We ran r2SCAN on Ga2SbP2As (space group Pmm2) (keeping the Ga2AlP2As lattice) and found that its mean nearest-neighbour (NN) spacing is 2.336 Å and its average distance from the Sb site to its 4 nearest neighbors is 2.589 Å. We ran mBEEF on Sr2PtAl (space group R3m) (ε_biax = +1.2% in the (0001) plane) and found that its DOS within ~0.2 eV of EF is 0.810 states/eV per atom, its average Fermi velocity is 4.384 10⁵ m/s, its E_strain is 2.123 meV per atom and its mean in-plane stress σ∥ (positive = tensile) is 0.858 GPa. We ran LDA on SeOH2 (space group Pca21) (remark: doubtful: it relaxed to a cell whose proportions differ from the given one's by over 8%) and found that its V/N is 10.7 Å³ per atom. When Sr6TaO8 (space group Fm-3m) (ε_biax = -3% in the (001) plane) is calculated with SevenNet-l3i5 (machine-learned potential), the E_strain is 14.62 meV per atom and the mean in-plane stress σ∥ (positive = tensile) is -4.630 GPa.